[r²SCAN+rVV10] monoclinic Li2CO3: shear modulus = 26 GPa, Young's modulus = 69 GPa
[r²SCAN+rVV10] HgGa2O4 (Fd-3m): density = 8.24 g/cm³, energy above competing phases = 42 meV/atom, cohesive energy = 4.22 eV/atom
[r2SCAN] D03 FeCo3: net moment = 2.14 μB/atom
[HSE06] CaSnSiO5 (P-1): calculated band gap = 5.31 eV